Simulation summary

* BaTaSe3 (P63/mmc): PBE formation energy -1.3 eV/atom
* LuPt (Pm-3m), (211) surface: r²SCAN+rVV10 γ_surf 1.6 J m-2
* Te3I (R-3m): r²SCAN+rVV10 net magnetization 0.0 μ_B/atom
* LaTiSbO6 (P312), temperature: 300, carriers: electrons, doping: 19: phonons at Γ and the response to a field (r²SCAN+rVV10) static permittivity entered in the AMSET transport calculation 20.8, effective energy of the polar optical phonons 55 meV